Computed values

1. BiCuIO₆ in No. 15: r2SCAN magnetic moment 0.00 μB/atom
2. V₃Te in No. 223: r2SCAN field gradient Vzz (V) -3.37 ×10²¹ V/m², field gradient's asymmetry (V) 0.00, quadrupole coupling size (V) 4.24 MHz, highest NQR line (V) 0.909 MHz, field gradient Vzz (Te) 0.00 ×10²¹ V/m²
3. K₂YPuO₄ in No. 10: r2SCAN sizes of spin moments (with spin-orbit coupling, Pu) 4.20 μB
4. CaMnO₂ in No. 166: r2SCAN+U bulk over shear modulus 2.05, longitudinal sound speed 7.24 km/s, transverse sound speed 3.94 km/s, mean sound speed 4.39 km/s, Debye temperature 567 K, minimum lattice thermal conductivity 1.6 W/(m K)
5. CrAu₅ in No. 12: r2SCAN magnetic moment 0.00 μB/atom
6. Mg₃NiIn₃Ge₂ in No. 189: r2SCAN mean Bader basin volume (Mg) 7.0 Å³, mean Bader basin volume (Ni) 20.7 Å³, mean Bader basin volume (In) 23.6 Å³, mean Bader basin volume (Ge) 32.5 Å³
7. MnNi₁₅Sn₄ in No. 123: r2SCAN formation energy -0.13 eV/atom
8. 6H-CdI₂ in No. 156: r2SCAN+rVV10 elastic constant (C11) 45.3 GPa, elastic constant (C12) 17.4 GPa, elastic constant (C13) 8.5 GPa, elastic constant (C33) 22.5 GPa, elastic constant (C44) 5.7 GPa, elastic constant (C14) 0.3 GPa